Computed values

We ran optB88-vdW//rev-vdW-DF2 on the reaction Ru(cyclo[CH2CHCHCHCHCH])(cymene)* → Ru(cymene)* + cyclo[CH2CHCHCHCHCH]* on Ru(0001) (cymene: p-cymene) (remark: this method puts whole depositions too far uphill) and found that its reaction energy (each species adsorbed separately) is -0.94 eV.
We ran ωB97M-V//r²SCAN+rVV10 on the etch step (*N)2SiF2 + HF(g) + NH3(g) → (*N)SiF3 + *NH + NH3(g) (HF breaking the Si-N back bond, with NH3 as the proton's relay; once the site has reacted with 1 HF) on β-Si₃N₄ (101̄0) slab with 4.5 surface NH₂ and 4.5 surface NH per square nanometer (A = 1.32 nm² per surface cell) (remark: not checked against measurements; other bonds change too) and found that its reaction energy (from the separated reactants to the separated products, at the best site found) is -1.14 eV.
We ran RPBE//rev-vdW-DF2 on cyclo[C(CH₂CH₃)CH₂CH₂CH₂CH₂CH]* → cyclo[C(CH₂CH₃)CH₂CH₂CH₂CHCH]* + H* on Mo(110) (remark: not checked against measurements) and found that its reaction energy (each species adsorbed separately) is -0.34 eV.
We ran r²SCAN+rVV10//rev-vdW-DF2 on the loss of one H atom from adsorbed CH₂ to the Rh(211) surface, leaving CH* and H* (remark: not checked against measurements; the slab's lower magnetic state isn't used) and found that its reaction energy (each species adsorbed separately) is -0.70 eV.
We ran optB88-vdW//r²SCAN+rVV10 on the reaction SiMe3(OMe) → C4H11OSi* + H* (by C-H scission; SiMe3(OMe) = methoxytrimethylsilane) on clean copper (111) surface (slab cell with a surface area of 0.88 nm²) (remark: not checked against measurements) and found that its reaction energy (from the separated reactants to the adsorbed products) is 0.11 eV.
We ran optB88-vdW//r²SCAN+rVV10 on the reaction AlMe2(OiPr) → AlMe(OiPr)* + Me* (AlMe2(OiPr) = isopropoxodimethylaluminium) at a full inhibitor layer of acetylacetone (enol) (bound by Hacac → C5H7O2* + ½ H2; 2.7 per nm²) on clean tungsten (110) surface (slab cell with a surface area of 1.48 nm²) (remark: not checked against measurements) and found that its reaction energy (from the separated reactants to the adsorbed products) is 0.25 eV.
When the reaction O-H* + Ti(NMe2)4 → O-Ti(NMe2)3* + HNMe2 (Ti(NMe2)4 = tetrakis(dimethylamido)titanium) at a full inhibitor layer of acetic acid (bound by AcOH + OH* → C2H3O2* + H2O; 3.4 per nm²) on OH-terminated amorphous SiO₂ (4.1 OH nm⁻²) (slab cell with a surface area of 1.45 nm²) is calculated with optB88-vdW//r²SCAN+rVV10 (remark: not checked against measurements; one patch of a glass that a learned potential made; the slab has a lower form), the reaction energy (from the separated reactants to the adsorbed products) is -0.75 eV and the reaction energy (from the separated reactants to the separated products) is -0.61 eV.
We ran HSE06-D3(BJ)//r²SCAN+rVV10 on the reaction O-H* + Ru(dmbd)(CO)3 → O-Ru(CO)3(dmbd·H)* (Ru(dmbd)(CO)3 = tricarbonyl(2,3-dimethylbutadiene)ruthenium) on OH-terminated amorphous HfO₂ (6.7 OH nm⁻²) (slab cell with a surface area of 1.19 nm²) (remark: not checked against measurements; one patch of a glass that a learned potential made) and found that its reaction energy (from the separated reactants to the adsorbed products, with the surface annealed) is -0.15 eV.
We ran rev-vdW-DF2 on the reaction CH2CHCHC* → CHCHCHC* + H* on Si-terminated ZrSi2(021) (axes c < a < b) (remark: not checked against measurements) and found that its reaction energy (each species adsorbed separately) is -0.12 eV.
We ran RPBE//rev-vdW-DF2 on the elementary step Ir(CH₂CHCH₂)(CO)₃* + H* → Ir(CO)₃* + CH₃CHCH₂* on Al/Ir-terminated IrAl(110) (remark: this method puts whole depositions too far uphill) and found that its reaction energy (each species adsorbed separately) is -0.54 eV.